Si, substitutional Pd atom next to H in an interstitial position, charge 0, spin 1/2, about C1 symmetry, nucleus: Si with 1 H at 1.70 Å, 3 Si at 2.32 to 2.37 Å and 1 Pd at 2.44 Å, 4.04 Å from the atom with the most spin
functional: DD-PBE0 on HSE06 geometries
remark: the isotropic part lacks core polarization
A_iso(²⁹Si): -17.2 MHz
silicon-29 dipolar hyperfine coupling constant (A∥ − A_iso)/2: -10.5 MHz